DFT results

rev-vdW-DF2 gives atomic H adsorbed on Al-terminated θ-CuAl2(001) precovered with 6.8 I per nm² (1.46 nm² cell) (remark: the surface itself rearranges) a shortest interfacial H–Al bond, adsorbate H to surface Al of 1.81 Å.